When ordered AgScS₁.₅Se₀.₅ [C2, #5] (ε_biax = -2% in the (001) plane) is calculated with r2SCAN, the energy relative to the unstrained cell is 2.727 meV/atom and the mean in-plane stress, positive in tension is -0.856 GPa.
When SnPb₂O₄ [P1, #1] (ε_biax = +3% in the (001) plane) is calculated with r²SCAN+rVV10, the energy relative to the unstrained cell is 10.69 meV/atom and the mean in-plane stress, positive in tension is 3.211 GPa.
When tetragonal rutile tin(IV) oxide (ε_[100] = +2.4%, uniaxial) is calculated with PBEsol, the energy relative to the unstrained cell is 2.421 meV/atom and the uniaxial stress, positive in tension is 2.709 GPa.
When MoAs [P-6m2] (-2% uniaxial strain along [0001]) is calculated with SevenNet-0 (machine-learned potential), the energy relative to the unstrained cell is 3.464 meV/atom and the uniaxial stress, positive in tension is -3.470 GPa.
When Sr₂TeBr₂ [R3̄m, #166] (ε_[0001] = +0.75%, uniaxial) is calculated with LDA, the energy relative to the unstrained cell is 0.064 meV/atom and the uniaxial stress, positive in tension is 0.125 GPa.
When B₂AsSb [R3m, #160] (ε_biax = +1.6% in the (0001) plane) is calculated with r2SCAN, the energy relative to the unstrained cell is 7.382 meV/atom and the mean in-plane stress, positive in tension is 4.536 GPa.
We ran SCAN+rVV10 on 2H-carborundum (ε_[11̄00] = -1.2%, uniaxial) and found that its energy relative to the unstrained cell is 2.420 meV/atom and its uniaxial stress, positive in tension is -6.226 GPa.
We ran r²SCAN+D4+SOC on ordered CdSiP₀.₅Sb₀.₅As [C2, #5] (ε_[010] = -1%, uniaxial) and found that its energy relative to the unstrained cell is 0.496 meV/atom and its uniaxial stress, positive in tension is -0.645 GPa.
When beta-GaS [P63/mmc] (+1% uniaxial strain along [11-20]) is calculated with optB88-vdW, the energy relative to the unstrained cell is 0.670 meV/atom and the uniaxial stress, positive in tension is 0.958 GPa.
We ran TM on ordered Cd₀.₅Mg₀.₅S₀.₅Te₀.₅ [Pmm2, #25] (ε_biax = -0.75% in the (100) plane) and found that its energy relative to the unstrained cell is 0.723 meV/atom and its mean in-plane stress, positive in tension is -0.500 GPa.
We ran HSE06 on MgHg3S2Te2 [R3m] (+2% biaxial strain in the (0001) plane) and found that its energy relative to the unstrained cell is 5.779 meV/atom and its mean in-plane stress, positive in tension is 1.498 GPa.
When wurtzite zinc monoselenide [P6₃mc, #186] ((112̄0) biaxial strain, ε∥ = +2%, ε⊥ = 0) is calculated with Stillinger-Weber (force field), the energy relative to the unstrained cell is 8.318 meV/atom and the mean in-plane stress, positive in tension is 2.913 GPa.
We ran PBEsol on In₇Sn₂ [P3̄1m, #162] (ε_biax = +0.8% in the (112̄0) plane) and found that its energy relative to the unstrained cell is 0.623 meV/atom and its mean in-plane stress, positive in tension is 0.597 GPa.
When In₂GaTe₂Se [P3̄m1, #164] (ε_biax = +3% in the (112̄0) plane) is calculated with HSEsol, the energy relative to the unstrained cell is 12.03 meV/atom and the mean in-plane stress, positive in tension is 2.486 GPa.
When zinc telluride (ZnTe) [P6₄22, #181] (ε_[0001] = +0.75%, uniaxial) is calculated with r2SCAN, the energy relative to the unstrained cell is 0.330 meV/atom and the uniaxial stress, positive in tension is 0.552 GPa.
When KSr2O6I [R-3] (+1.5% biaxial strain in the (11-20) plane) is calculated with r2SCAN (remark: doubtful: the cells may differ in a second way, such as a distortion that only some of them made, so their differences needn't come from the stated change), the energy relative to the unstrained cell is 0.995 meV/atom and the mean in-plane stress, positive in tension is 0.889 GPa.
We ran LDA on GeSi₂ [I4₁/amd, #141] (ε_biax = +2.4% in the (001) plane) and found that its energy relative to the unstrained cell is 11.30 meV/atom and its mean in-plane stress, positive in tension is 3.563 GPa.
We ran r2SCAN on calcium magnesium nitride (CaMg₂N₂) [P3̄m1, #164] (ε_[0001] = -0.75%, uniaxial) and found that its energy relative to the unstrained cell is 0.441 meV/atom and its uniaxial stress, positive in tension is -1.296 GPa.
We ran r2SCAN on MgCu₂SiS₄ [I4̄2m, #121] (ε_biax = +1.5% in the (001) plane) and found that its energy relative to the unstrained cell is 2.527 meV/atom and its mean in-plane stress, positive in tension is 1.439 GPa.
When ordered Mg₀.₅Zn₀.₅O [Pmn2₁, #31] (ε_biax = -0.8% in the (001) plane) is calculated with PBEsol, the energy relative to the unstrained cell is 0.766 meV/atom and the mean in-plane stress, positive in tension is -1.022 GPa.
When BiTeS [C2/m, #12] (ε_[010] = +3.6%, uniaxial) is calculated with PBEsol, the energy relative to the unstrained cell is 4.942 meV/atom and the uniaxial stress, positive in tension is 1.500 GPa.
We ran HSE06 on CdHgSTe [R3m] (-3.6% biaxial strain in the (10-10) plane, other dimensions held) and found that its energy relative to the unstrained cell is 28.68 meV/atom and its mean in-plane stress, positive in tension is -4.513 GPa.
We ran rVV10 on Sc₄Se₃SCl₄ [Fmm2, #42] (ε_biax = -1% in the (001) plane) and found that its energy relative to the unstrained cell is 1.952 meV/atom and its mean in-plane stress, positive in tension is -1.293 GPa.
We ran PBEsol on ordered Cd₀.₇₅Hg₀.₂₅S₀.₅Se₀.₅ [R3m, #160] (ε_biax = +2% in the (101̄0) plane) and found that its energy relative to the unstrained cell is 4.898 meV/atom and its mean in-plane stress, positive in tension is 1.473 GPa.